First-principles data

We ran hybrid DFT (HSE06) on neutral antisite In on the Au sublattice (InAu) (next to 1 Au, 1 In and 6 Sn) in Au2InSn3 in P-6m2 (36-atom cell) and found that its electronic density of states near the Fermi level (within about 0.4 eV) is 0.370 states/eV per atom.